formula, symmetry, case, method, remark, surface energy [J/m2]
roquesite (CuInS2), -, "(1 1 0) surface, slab thickness = 5.8 Å", PET-OMat-S+D3(BJ) (machine-learned potential), -, 0.67
hexagonal close-packed Tc, -, "(10-10) surface, slab thickness = 4.7 Å", vdW-DF, -, 2.53
Pb5S4Se, C2/m, "(100) surface, 12.3 Å film", GGA-PBE, -, 0.35
InAgTe2, "P-42_1m, no. 113", "(1 0 0) surface, slab thickness = 7.3 Å", r²SCAN, doubtful: it includes the strain energy of another functional's geometry, 0.04
Hf2GaSi, "Pmn2_1, no. 31", "(1 0 0) surface, slab thickness = 7.4 Å", r²SCAN, doubtful: it includes the strain energy of another functional's geometry, 1.98
α-GeTe, R3m, "(11-20) surface, 4.2 Å film", PET-OMAD-S (machine-learned potential), -, 0.28
MgZnTe2, P3m1, "(11-20) surface, 6.6 Å film", r²SCAN, -, 0.32
NiAs-type VP, -, "(10-10) surface, slab thickness = 5.3 Å", r²SCAN, doubtful: it includes the strain energy of another functional's geometry, 1.66
InGa2Al3As6, Cm, "(010) surface, 6.1 Å film", WC, doubtful: it includes the strain energy of another functional's geometry, 0.79
ordered Zr0.25Ti0.75, "P6_3/mmc, no. 194", "(0001) surface, slab thickness = 9.4 Å", GGA-PBE, doubtful: it includes the strain energy of another functional's geometry, 1.82
K2NaCl3, "P-3m1, no. 164", "(11-20) surface, slab thickness = 6.5 Å", GGA-PBE, -, 0.26
orthorhombic CsPbBr3, -, "(0 1 0) surface, slab thickness = 9.1 Å", optB88-vdW, doubtful: it includes the strain energy of another functional's geometry, 0.36